First-principles data

aqueous [In(C3H4N2)3(H2O)3]³⁺, octahedral, singlet, ligand bound by 3 ring N, protonated at ring N ×3; ligand, in any protonation state: imidazole; B3LYP-D4/C-PCM with no outer waters; largest harmonic wavenumber: 3806 cm-1
monoclinic HfO2 (P21/c), Sc on Hf's site next to interstitial Cu, in its lowest form at each charge; HSE06 (remark: the supercell may bias an open shell's anisotropy; not checked against measurements); biaxial strain coefficient of the formation energy ((001) plane, tensile strain positive) in charge state +1, Fermi energy at the valence-band maximum: -106 meV/%; strain derivative of the defect formation energy under uniaxial tension along [100], charge state +1, Fermi level at the VBM: -53 meV/%
an SnS-type monolayer of SnTe, at +2% strain along the zigzag axis with the other axis held, uniform polarization reversal at fixed lattice, at the transition state; r2SCAN+rVV10 (remark: not checked against measurements); min. Sn-Te bond length (Sn CN 5): 2.89 Å; maximum Sn–Te bond length for Sn with coordination number 5: 3.47 Å
wurtzite GaN, interstitial H atom paired with the N vacancy (Hᵢ–V_N), charge +2, atom: N with 4 Ga at 1.88 to 2.00 Å, 3.2 Å from the defect; r²SCAN (remark: the H fills the vacancy); QTAIM atomic charge of N in the ground state: -1.60 e; Bader charge difference Δq of N (defective minus pristine crystal): 0.01 e
P-4m2 InAlP₂ with 6.8×10²⁰ Mg atoms/cm³ occupying 6.25% of the Al positions, atomically ordered alloy, neutral dopants on a regular lattice, r2SCAN cell of the dopant-free crystal, SOC off; LAK on r2SCAN geometries (remark: the same calculation in HSE06 missed its lab check); rigid-band optical effective mass of the undoped host along the c axis at the same hole density: 0.775 m_0; optical mass for E ⊥ c in the rigid-band model of the undoped crystal at matched hole density: 0.668 m_0
amorphous Ga-Zn oxide (Ga:Zn = 5:1), Ga atom (bonded to 4 O; 3.95 Å from the defect) at interstitial H (charge -1; as a hydroxyl; nearest metals Ga at 2.3 Å, Ga at 2.4 Å, Ga at 2.6 Å, Ga at 2.7 Å and Zn at 3.1 Å); HSE06 on r2SCAN geometries (remark: such values missed their lab check; a learned potential made the glass; metals trap two of the electrons); gallium-71 quadrupolar coupling C_Q: 13.4 MHz
ordered Mg₀.₅Zn₀.₅Se (P4̄m2, No. 115), As at the Zn position (As_Zn), chemically ordered alloy; r2SCAN+rVV10 with HSE06 band edges (remark: a charge may not be stable); most positive stable charge state: 2 e
MgZn3Se4 (P-43m), Co on Zn's site, an ordered alloy; r2SCAN with HSE06 band edges (remark: this method missed its lab check); q_min (lowest stable charge state): -1 e
monoclinic ZrO2 (P21/c), C on O's site next to Nb on Zr's site, in its lowest form at each charge; HSE06 (remark: the supercell may bias an open shell's anisotropy; not checked against measurements); lowest diagonal component of the elastic dipole tensor in its principal axes, for charge state -2 and a Fermi level at the valence band edge (positive if it swells the crystal): 0.5 eV; middle eigenvalue of the elastic dipole tensor, charge state -2, E_F at the valence band maximum (positive for lattice expansion): 2.5 eV; largest principal elastic dipole component, q = -2, Fermi level referenced to and set at the VBM (positive sign for lattice dilation): 10.8 eV
amorphous SiO2 with 4.1 OH per nm², O atom (in ClOV; bonded to V; accepting an H bond from O) of the adsorbed product of the step O-H* + O-VOCl2* → (O)2VOCl* + HCl (earlier: VOCl3 binds at O-H and loses Cl as HCl), coverage 0.69 per nm²; HSE06 ΔSCF on r2SCAN+rVV10 geometries (remark: its lab check passed, but had no case like this; one small patch, and a learned potential made the glass; the surface is metastable, as it has a lower form; the product may have lower forms); O 1s core-level binding energy (CLBE, from the surface's pre-adsorption vacuum level, aligned to one measured peak): 537.72 eV; O 1s core-level shift with respect to the substrate line: -0.45 eV
O diffusion along the Σ11 (332)[1-10] symmetric tilt grain boundary in bcc Mo; r²SCAN (remark: this method missed its lab check; the path in the bulk is nearly flat, and its top is unsure); activation energy in the easiest direction minus the bulk value: 1.26 eV; activation energy in the easiest direction minus the bulk value, plus the segregation energy: -1.33 eV
V_Ga near the interface of HfO₂ with the (0001) face of GaN, 0.9 Å into the GaN from interface 1 (Ga-face (0001) GaN against HfO₂), site bonded to 3 N + 1 O; HSE06 (remark: one site in one model; this method missed its lab check); one third of the trace of the 14N hyperfine tensor A, atom with the most spin, charge state -1: 18.6 MHz